* HfVCo4 [F-43m], neutral missing vanadium atom, 24-atom supercell: MS-PBEl density of states within about 0.4 eV of the Fermi level 0.997 states/eV per atom, spin polarisation near the Fermi level 11.79 %, largest spin moment on one atom 1.398 μB
* Ni5Ga2Si [I4/mmm], (100) surface, 3.6 Å film: DFT-PBEsol computed band gap 0.00 eV
* HfZrMo [I4mm], (100) surface plane, 8.4 Å slab: DFT-HSE06 density of states within about 0.2 eV of the Fermi level 0.877 states/eV per atom
* HfCrAlC [P-6m2], Al-site Pb (next to 6 Al and 6 Cr), 1 out of 8: DFT-HSE06 density of states within about 0.4 eV of the Fermi level 0.230 states/eV per atom, spin polarisation near the Fermi level -5.62 %, net spin moment of the cell 17.33 μB, largest spin moment on one atom 2.382 μB
* ordered Mg0.2Hg0.4Zn0.4Te [I-4m2], (100) surface plane, 8.9 Å slab: DFT-r2SCAN surface energy 0.24 J/m²
* Ti4RuFe3 [P4/mmm], (110) surface, 4.2 Å film: DFT-r2SCAN mean distance to the nearest neighbour 2.381 Å, distance between the film's outermost nuclei 2.078 Å, shortest distance between two atoms 2.349 Å
* Mo3VSe4Te4 [P1]: optPBE-vdW density of states within about 0.4 eV of the Fermi level 0.471 states/eV per atom, largest spin moment on one atom 0.001 μB
* Y2AgSe [Cmcm]: optB86b-vdW (remark: doubtful: it includes the strain energy of another functional's geometry) energy of formation -1.11 eV per atom